{"formula": "unmodified cobalt (0001)", "case": "ordered monolayer of the carboxylic acid C7H6O2 (R-COOH → RCOO* + ½ H2, R = phenyl), 4.76 molecules per nm², 2 per cell", "xc": "optB88-vdW on rev-vdW-DF2 geometries", "remark": "not checked against measurements; uncertain by about 0.2 μB", "FM slab spin moment difference, coated minus uncoated [μB per molecule]": -0.1}